Simulation summary

PET-OMat-S+D3(BJ) (machine-learned potential) run on Al2AsSb in R3m, +4.5% shear strain between [1-100] and [0001] finished: ΔE vs. the undeformed cell = 4.445 meV atom⁻¹, shear stress component = 1.220 GPa
DFT (PBE) run on Ba3Ti2SnO9 in Cmmm, -1% biaxial strain in the (001) plane finished: ΔE vs. the undeformed cell = 2.842 meV atom⁻¹, half-trace of the in-plane stress tensor (compression negative) = -3.170 GPa
DFT (PBEsol) run on ScBa2BiO6 in #123, (001) plane strained biaxially by +4.5%, remaining dimensions unchanged finished: ΔE vs. the undeformed cell = 51.85 meV atom⁻¹, half-trace of the in-plane stress tensor (compression negative) = 11.15 GPa
PET-OMat-S (machine-learned potential) run on SnO2 in I4/m, +0.8% uniaxial strain along [001] finished: ΔE vs. the undeformed cell = 0.685 meV atom⁻¹, σ_uniaxial (tensile > 0) = 1.739 GPa
DFT (PBE) run on SiGe in #51, biaxially strained by +0.5% in the (001) plane finished: ΔE vs. the undeformed cell = 0.422 meV atom⁻¹, half-trace of the in-plane stress tensor (compression negative) = 0.715 GPa
PET-OMat-S (machine-learned potential) run on Si7C in #215, (111) plane strained biaxially by +1.6%, remaining dimensions unchanged finished: ΔE vs. the undeformed cell = 7.031 meV atom⁻¹, half-trace of the in-plane stress tensor (compression negative) = 3.893 GPa
PET-MAD-S 1.6 (machine-learned potential) run on wurtzite LiBr in P63mc, -4.5% uniaxial strain along [1-100], other dimensions held finished: ΔE vs. the undeformed cell = 4.720 meV atom⁻¹, σ_uniaxial (tensile > 0) = -1.394 GPa
PET-MAD-S 1.6+D3(BJ) (machine-learned potential) run on BiIr2NbS8 in Pmn21, -1% biaxial strain in the (001) plane finished: ΔE vs. the undeformed cell = 2.016 meV atom⁻¹, half-trace of the in-plane stress tensor (compression negative) = -1.604 GPa
PET-OMat-S (machine-learned potential) run on Ga4PAsSb2 in #1, +1.5% strain applied along the [100] axis finished: ΔE vs. the undeformed cell = 1.598 meV atom⁻¹, σ_uniaxial (tensile > 0) = 1.304 GPa
r2SCAN meta-GGA run on HgZn3S3Te in Cm, +1.5% uniaxial strain along [001], other dimensions held finished: ΔE vs. the undeformed cell = 1.304 meV atom⁻¹, σ_uniaxial (tensile > 0) = 1.196 GPa
WC run on Pb2SSe in #25, +1% [010] uniaxial strain, lateral dimensions fixed (remark: doubtful) finished: ΔE vs. the undeformed cell = 1.214 meV atom⁻¹, σ_uniaxial (tensile > 0) = 1.376 GPa
PET-OMat-S (machine-learned potential) run on Pd3Ni4Ge4Si in I4mm, -1% biaxial strain in the (001) plane finished: ΔE vs. the undeformed cell = 1.701 meV atom⁻¹, half-trace of the in-plane stress tensor (compression negative) = -1.976 GPa
DFT (PBEsol) run on In2PAs in P-4m2, +4.5% shear strain between [110] and [001] finished: ΔE vs. the undeformed cell = 6.279 meV atom⁻¹, shear stress component = 1.682 GPa
PBE+D3(BJ) run on rocksalt LaP in #225, biaxially strained by -1.5% in the (001) plane finished: ΔE vs. the undeformed cell = 8.149 meV atom⁻¹, half-trace of the in-plane stress tensor (compression negative) = -3.325 GPa
DFT (PBEsol) run on GeSi2O6 in #5, biaxially strained by -1.5% in the (001) plane finished: ΔE vs. the undeformed cell = 1.569 meV atom⁻¹, half-trace of the in-plane stress tensor (compression negative) = -1.217 GPa
r2SCAN meta-GGA run on TiNb3CN3 in #123, biaxially strained by +2% in the (001) plane (remark: doubtful) finished: ΔE vs. the undeformed cell = 14.60 meV atom⁻¹